Computed values

compound, symmetry, system, theory, remark, Fermi-contact hyperfine coupling a for silicon-29 [MHz], silicon-29 dipolar hyperfine coupling constant (A∥ − A_iso)/2 [MHz]
Si, -, "Va_Si–H_i center, charge 0, spin 1/2, about Cs symmetry, nucleus: Si with 3 Si at 2.34 Å, with the most spin", DD-PBE0 on HSE06 geometries, the isotropic part lacks core polarization, -258, -54.2
β-Si3N4, P63/m, "P on Si's site next to a vacancy of N, charge +1, spin 1/2, on the N site with 3 Si at a mean 1.74 Å, about C1 symmetry, nucleus: Si with 4 N at 1.73 Å, 5.89 Å from the atom with the most spin", DD-PBE0 on HSE06 geometries, this charge is never the stable one; the isotropic part lacks core polarization, -16.2, -1.58
4H-SiC, P63mc, "Ni on Si's site, 4H polytype, charge -2, spin 1, on the hexagonal site of Si, about C3v symmetry, nucleus: Si with 4 C at 1.83 to 1.91 Å, 3.06 Å from the atom with the most spin, mean of 6 alike", DD-PBE0 on HSE06 geometries, the isotropic part lacks core polarization, -0.75, 0.33